When Rb2FBr (space group No. 127) is calculated with DFT (PBE), the electron effective mass is 0.42 m_e.
We ran DFT (PBE) on SrNi4Ga8 (space group I4/mmm) and found that its magnetic moment is 0.00 μB/atom.
When NbTaP2 (space group No. 1) is calculated with hybrid DFT (HSE06), the computed band gap is 0.00 eV.
When ScAl2N3 (space group P63mc) is calculated with DFT (r2SCAN), the electron effective mass is 0.90 m_e.
We ran DFT (PBE) on Ni2Pt2Co2FeMn (space group No. 123) (+2.4% biaxial strain in the (001) plane) and found that its strain normal to the (001) plane is -3.221 %.
When Cd6Te5Se (space group No. 157) (+0.8% biaxial strain in the (0001) plane) is calculated with SevenNet-l3i5 (machine-learned potential), the energy relative to the unstrained cell is 0.873 meV/atom and the mean in-plane stress, positive in tension is 0.491 GPa.
We ran DFT (PBE) on Ga3Y2N5 (space group No. 71) and found that its volume is 12.1 Å³/atom.
When SnK4S4 (space group No. 215) (-0.75% biaxial strain in the (001) plane) is calculated with RPBE, the computed smallest direct gap is 1.948 eV.
When YKCs2Cl6 (space group No. 225) is calculated with PET-OMat-S (machine-learned potential), the volume is 36.4 Å³/atom.
Measurements on CsI (Pm-3m) find a bulk modulus of 12.5 GPa (CsCl type, 300 K, adiabatic, from measured single-crystal constants, ultrasonic pulse). When CsCl-type CsI (space group No. 221) is calculated with SevenNet-0 (machine-learned potential), the bulk modulus is 10 GPa.
We ran PET-MAD-S 1.6+D3(BJ) (machine-learned potential) on MgBrI (space group No. 156) (-0.8% uniaxial strain along [11-20]) and found that its volume is 29.9 Å³/atom.
When SnZnO2 (space group P21/m) is calculated with PBE+D3(BJ), the hole mass (harmonic mean over directions) is 1.351 m_e.
We ran SevenNet-l3i5 (machine-learned potential) on MoWO6 (space group No. 4) (+3% uniaxial strain along [100]) and found that its energy relative to the unstrained cell is 3.658 meV/atom and its uniaxial stress, positive in tension is 2.511 GPa.
We ran DFT (PBEsol) on SnSiO4 (space group F-43m) (remark: doubtful) and found that its hole mass (harmonic mean over directions) is 2.551 m_e.
We ran DFT (PBEsol) on NiPt3CoFe3 (space group No. 10) and found that its volume is 12.7 Å³/atom.
We ran DFT (PBE) on In2PSb (space group No. 156) and found that its density of states within about 0.2 eV of the Fermi level is 0.044 states/eV per atom.
We ran PET-MAD-S 1.6 (machine-learned potential) on wurtzite SiGe (space group P63mc) and found that its lowest optical phonon at the zone centre (negative if imaginary) is 81.87 cm⁻¹.
When PbBrI (space group No. 156) (+0.8% biaxial strain in the (0001) plane) is calculated with rev-vdW-DF2, the lattice constant a is 4.531 Å, the lattice constant c is 6.578 Å, the density is 5.879 g/cm³, the mean distance to the nearest neighbour is 3.132 Å, the shortest distance from Pb to its first shell of neighbours is 3.076 Å and the longest distance from Pb to its first shell of neighbours is 3.243 Å.
When Cu5Co3Ru2 (space group No. 187) is calculated with DFT (PBE), the formation energy is 0.10 eV/atom.
We ran DFT (PBEsol) on a sheet of Bi2Sb4Se6Te3 (+2.4% biaxial strain in its plane) and found that its hole mass (harmonic mean over directions) is 0.972 m_e.
When TaVCSi (space group No. 160) is calculated with WC, the density of states within about 0.2 eV of the Fermi level is 0.901 states/eV per atom and the mean Fermi velocity is 3.472 10⁵ m/s.
We ran DFT (PBE) on Co2ErP (space group No. 62) and found that its volume is 14.0 Å³/atom.
When Mo2TiZrSi4 (space group No. 25) (+2% uniaxial strain along [001], other dimensions held) is calculated with DFT (r2SCAN), the mean distance to the nearest neighbour is 2.580 Å, the shortest distance from Mo to its first shell of neighbours is 2.504 Å and the longest distance from Mo to its first shell of neighbours is 2.600 Å.
When a nanosheet of ZrSSe is calculated with DFT (r2SCAN) (remark: doubtful), the ionization potential is 6.90 eV.
When InGeSbTe4 (space group No. 119) is calculated with HSEsol, the computed band gap is 0.00 eV.
We ran revPBE+D3(BJ) on In4SeS3 (space group No. 164) (P-3m1 order with 17% unlike pairs) (remark: doubtful: it includes the strain energy of another functional's geometry) and found that its formation energy is -0.56 eV/atom.
When β-tridymite SiO2 (+1.5% shear strain between [1-100] and [11-20]) is calculated with non-SCC DFTB (tight binding), the energy relative to the unstrained cell is 0.597 meV/atom and the shear stress is 0.787 GPa.
We ran PBE+D3(BJ) on AlSb (space group F-43m) (-0.8% uniaxial strain along [110]) and found that its energy relative to the unstrained cell is 0.467 meV/atom and its uniaxial stress, positive in tension is -0.632 GPa.
We ran DFT (PBEsol) on CaCN2 (space group R-3m) (+0.5% biaxial strain in the (0001) plane) and found that its computed band gap is 3.47 eV.
When Ti (P63/mmc) is measured, the C13 is 69 GPa (hcp), the C33 is 181 GPa (hcp) and the C44 is 46.5 GPa (α (hcp), single crystal, 298 K). We ran rev-vdW-DF2 on hcp Ti and found that its elastic constant C13 is 83.23 GPa, its elastic constant C33 is 193.3 GPa and its elastic constant C44 is 38.65 GPa.
We ran DFT (PBEsol) on AlInSc3N5 (space group No. 107) (+1% biaxial strain in the (110) plane) and found that its volume is 11.2 Å³/atom.
We ran GFN1-xTB (tight binding) on TiWS2Se2 (space group No. 187) and found that its lowest optical phonon at the zone centre (negative if imaginary) is 16.25 cm⁻¹.